First-principles data

At the GGA-PBE level, indium monoantimonide in No. 59 (uniaxial strain ε = -1.5% along [100]) shows a d_max from Sb to its first coordination shell of 3.311 Å.
According to GGA-PBE, In3PAsSb in No. 44 (+0.75% equibiaxial strain in (100)) has a d_max from Sb to its first coordination shell of 2.831 Å and an out-of-plane strain normal to (100) of -0.506 %.